DFT results

Within SevenNet-0 (machine-learned potential), In substituting for Zn (site 1 of 2) in Mg8LaZn4 (space group I4/mmm) (1 in 16) is found to have a ΔE_sub of -0.13 eV.

Within HSE06 hybrid DFT, the point defect Zn_Ni in Ni2GaSi (space group P4/mmm) (sublattice concentration 1/16) is found to have a ΔE_sub of 2.37 eV.

The point defect In_Ag in SrLa2Ag2Al7 (space group C2/m) (sublattice concentration 1/6) was studied in DFT (PBEsol), where its ΔE_sub equals 0.33 eV.

Within DFT-LDA, the point defect Bi_Se (site 1 of 3) in ZrSn3Se8 (space group P2/m) (sublattice concentration 1/16) (remark: doubtful: it includes the strain energy of another functional's geometry) is found to have a ΔE_sub of 0.77 eV.

Within r2SCAN meta-GGA, the point defect Pd_Ir in iridium oxide (space group Pa-3) (sublattice concentration 1/16) is found to have a ΔE_sub of 1.15 eV.

Within rev-vdW-DF2, the point defect Ag_Mg (next to 9 In and 3 Mg) in Mg4In3 (space group P63/m) (sublattice concentration 1/16) (remark: doubtful: it includes the strain energy of another functional's geometry) is found to have a ΔE_sub of 0.06 eV.

Within r2SCAN meta-GGA, Hg substituting for Al (next to 8 Al, 3 Mo and 1 W) in WMo2Al8 (space group C2/m) (1 in 24) is found to have a ΔE_sub of 2.05 eV.

Within r2SCAN-L, Hg substituting for Zn (next to 8 Zn) in YScZn6 (space group P4/mmm) (1 in 24) (remark: doubtful: it includes the strain energy of another functional's geometry) is found to have a ΔE_sub of 0.53 eV.

The point defect In_Sn in Mg4HfSnO8 (space group F-43m) (sublattice concentration 1/4) was studied in r2SCAN meta-GGA, where its ΔE_sub equals 2.53 eV.

Pb substituting for Ti in Ti2NAs (space group P63/mmc) (1 in 16) was studied in r2SCAN+rVV10+SOC, where its ΔE_sub equals 7.22 eV.

The point defect Mg_Ag in Pt3Ag (space group I4/mmm) (sublattice concentration 1/8) was studied in HSE06 hybrid DFT, where its ΔE_sub equals -2.74 eV.

The point defect Co_Cr in Cu3Au-type CrPt3 (sublattice concentration 1/8) was studied in r2SCAN+rVV10 (remark: doubtful), where its ΔE_sub equals 0.98 eV.